First-principles data

DFT-HSE06 run on zinc on the silicon site near the interface of a-SiO2 on a-InGaZnO4, 1.1 Å into the amorphous SiO2 from interface 1, at a site bonded to 4 O (remark: one site in one model; includes a wider rearrangement of the stack; involves a charge at which the stack's own anions bond to each other; not converged with the cell's size; this method missed its lab check) finished: E_t − E_v (+1/0), a-InGaZnO4 = 0.64 eV, E_CBM(a-InGaZnO4) − ε(+1/0) = 1.99 eV, E_t − E_v (+1/0), a-SiO2 = 1.09 eV, E_CBM(a-SiO2) − ε(+1/0) = 6.38 eV, E_t − E_v (0/-2), a-InGaZnO4 = 1.30 eV, E_CBM(a-InGaZnO4) − ε(0/-2) = 1.33 eV
DFT-r2SCAN run on N on O's site near the interface of amorphous Al2O3 on amorphous InGaZnO4, 6.6 Å into the amorphous InGaZnO4 from interface 2, at a site bonded to 2 Ga + 1 In + 1 Zn (remark: one site in one model; a metastable level in HSE06; the glass itself may hold the carrier; includes a wider rearrangement of the stack; not converged with the cell's size; an unsure charge correction; its depth differs with its charge; the same calculation in HSE06 missed its lab check) finished: E_t − E_v (+3/+2), a-InGaZnO4 = 1.25 eV, E_t − E_v (+2/+1), a-InGaZnO4 = 1.18 eV